{"compound": "VAg3SSe3", "space_group": "R3m, No. 160", "system": "Cl-for-S substitution, substitution level 1/4", "method": "GGA-PBEsol", "net spin magnetization integrated over the cell [μB]": 0.999, "maximum spin magnetic moment on a single atom [μB]": 1.033}
{"compound": "AgCl", "space_group": "R3m", "system": "S substituting for Cl (site 2 of 4), 1 in 16", "method": "N12", "remark": "doubtful: the moment doesn't fit the electron count, so bands are partly filled on this k-mesh", "net spin magnetization integrated over the cell [μB]": 0.778, "maximum spin magnetic moment on a single atom [μB]": 0.199}
{"compound": "CdSnGe2O7", "space_group": "Imma", "system": "Cu substituting for Cd, 1 in 4", "method": "optB88-vdW", "net spin magnetization integrated over the cell [μB]": 1, "maximum spin magnetic moment on a single atom [μB]": 0.552}
{"compound": "L12 SnPd3", "system": "Mg-for-Sn substitution, substitution level 1/8", "method": "HSE", "remark": "doubtful", "net spin magnetization integrated over the cell [μB]": 0.250, "maximum spin magnetic moment on a single atom [μB]": 0.026}
{"compound": "cubic dicalcium stannide", "system": "As-for-Sn substitution, substitution level 1/8", "method": "TASK", "remark": "doubtful: the moment doesn't fit the electron count, so bands are partly filled on this k-mesh", "net spin magnetization integrated over the cell [μB]": 0.778, "maximum spin magnetic moment on a single atom [μB]": 0.015}
{"compound": "SrBaSi", "space_group": "F-43m, No. 216", "system": "neutral Si vacancy, simulation box of 24 atoms", "method": "B3PW91", "net spin magnetization integrated over the cell [μB]": 2, "maximum spin magnetic moment on a single atom [μB]": 0.021}
{"compound": "Ga2BP3", "space_group": "P3m1, No. 156", "system": "neutral Ga vacancy (site 4 of 4), simulation box of 48 atoms", "method": "LDA", "remark": "doubtful: the moment doesn't fit the electron count, so bands are partly filled on this k-mesh", "net spin magnetization integrated over the cell [μB]": 0.856, "maximum spin magnetic moment on a single atom [μB]": 0.194}
{"compound": "stibnite antimony(III) sulfide", "space_group": "Pnma, No. 62", "system": "Re-for-Sb substitution (5-fold site), substitution level 1/16", "method": "vdW-DF", "net spin magnetization integrated over the cell [μB]": 2, "maximum spin magnetic moment on a single atom [μB]": 1.219}
{"compound": "TlCaSbCl6", "space_group": "P312, No. 149", "system": "neutral Sb self-interstitial, simulation box of 27 atoms", "method": "r²SCAN", "net spin magnetization integrated over the cell [μB]": 1, "maximum spin magnetic moment on a single atom [μB]": 0.348}
{"compound": "Mg2ScSbO6", "space_group": "R3", "system": "neutral Sb vacancy, 40-atom cell", "method": "LDA", "net spin magnetization integrated over the cell [μB]": 5, "maximum spin magnetic moment on a single atom [μB]": 0.719}
{"compound": "PtRb2As2", "space_group": "C2/c, No. 15", "system": "neutral interstitial Li, simulation box of 30 atoms", "method": "GGA-PBEsol", "net spin magnetization integrated over the cell [μB]": 1, "maximum spin magnetic moment on a single atom [μB]": 0.131}
{"compound": "Bi2Sr2O5", "space_group": "P21/m, No. 11", "system": "Ge-for-Bi substitution (site 2 of 2), substitution level 1/8", "method": "GGA-PBEsol", "net spin magnetization integrated over the cell [μB]": 1, "maximum spin magnetic moment on a single atom [μB]": 0.121}
{"compound": "Cu3Ga3Se2Te4", "space_group": "C2", "system": "Ni substituting for Cu (site 3 of 3), 8.33% Ni", "method": "revPBE0", "net spin magnetization integrated over the cell [μB]": 1, "maximum spin magnetic moment on a single atom [μB]": 0.941}
{"compound": "Mn3Nb2Ge", "space_group": "R-3m, No. 166", "system": "neutral Ge vacancy, simulation box of 24 atoms", "method": "GGA-PBEsol", "remark": "doubtful", "net spin magnetization integrated over the cell [μB]": 7.204}
{"compound": "Ta2AlLaO8", "space_group": "Cm, No. 8", "system": "neutral Ta vacancy (site 1 of 2), simulation box of 24 atoms", "method": "r²SCAN", "net spin magnetization integrated over the cell [μB]": 3, "maximum spin magnetic moment on a single atom [μB]": 0.718}
{"compound": "Ni2FeS4", "space_group": "I41/amd, No. 141", "system": "Mn-for-Ni substitution, substitution level 1/8", "method": "HSE", "remark": "doubtful", "net spin magnetization integrated over the cell [μB]": 3.406, "maximum spin magnetic moment on a single atom [μB]": 3.223}
{"compound": "CaBa2S3", "space_group": "P-3m1, No. 164", "system": "Sb-for-S substitution (next to 3 Ba and 3 Ca), substitution level 1/12", "method": "GGA-PBEsol", "net spin magnetization integrated over the cell [μB]": 1, "maximum spin magnetic moment on a single atom [μB]": 0.341}
{"compound": "chalcopyrite CuGaSe2", "space_group": "I-42d", "system": "Ti substituting for Cu, 1 in 8", "method": "r2SCAN+rVV10", "remark": "doubtful: the moment doesn't fit the electron count, so bands are partly filled on this k-mesh", "net spin magnetization integrated over the cell [μB]": 2.333, "maximum spin magnetic moment on a single atom [μB]": 1.497}
{"compound": "Co3Fe", "space_group": "R-3m, No. 166", "system": "neutral Fe vacancy, simulation box of 36 atoms", "method": "GGA-PBEsol", "remark": "doubtful", "net spin magnetization integrated over the cell [μB]": 63.88}
{"compound": "TcCa2LiH6", "space_group": "Fm-3m, No. 225", "system": "Mo-for-Tc substitution, substitution level 1/4", "method": "LDA", "net spin magnetization integrated over the cell [μB]": 1, "maximum spin magnetic moment on a single atom [μB]": 0.655}
{"compound": "V3SrO7", "space_group": "Pmmn, No. 59", "system": "Cl-for-O substitution (2-fold site), doped with 3.57% chlorine", "method": "LDA+U", "net spin magnetization integrated over the cell [μB]": 13, "maximum spin magnetic moment on a single atom [μB]": 1.873}
{"compound": "trinickel aluminide (Ni3Al)", "space_group": "P63/mmc, No. 194", "system": "neutral Ni vacancy, simulation box of 24 atoms", "method": "TM", "remark": "doubtful", "net spin magnetization integrated over the cell [μB]": 3.218}
{"compound": "rubidium hexaiodopalladate(IV) (Rb2PdI6)", "space_group": "I4/m, No. 87", "system": "neutral I-on-Pd antisite, simulation box of 36 atoms", "method": "r²SCAN", "remark": "doubtful: the moment doesn't fit the electron count, so bands are partly filled on this k-mesh", "net spin magnetization integrated over the cell [μB]": 0.505, "maximum spin magnetic moment on a single atom [μB]": 0.134}
{"compound": "strontium dialuminate (SrAl4O7)", "space_group": "C2/c, No. 15", "system": "As-for-O substitution (site 1 of 4), substitution level 1/28", "method": "r²SCAN", "net spin magnetization integrated over the cell [μB]": 1, "maximum spin magnetic moment on a single atom [μB]": 0.343}